Simulation summary

Formula; Functional; Remark; Shortest bond from adsorbate Si to surface Co [Å]; Shortest bond from adsorbate Si to surface Si [Å]; Longest Si-H bond length within the adsorbate [Å]; Longest Si-Si bond length within the adsorbate [Å]
SiH3SiH2SiH2 adsorbed on the Si-terminated CoSi2(111) surface; rev-vdW-DF2; "a pose with a barely broken bond is lower; some starts fell apart, so it may be short-lived"; 2.38; 2.84; 1.51; 2.38